DFT results

Task: estimate the Boltzmann equation in r2SCAN+rVV10 result for Fe2VSe3 [P21/m].
Answer: share of the lattice thermal conductivity that is tunnelling between modes at 300 K by the Boltzmann equation in r2SCAN 2.15 % and mean width of the phonons, as a share of their frequency, at 300 K by the Boltzmann equation in r2SCAN 1.44 %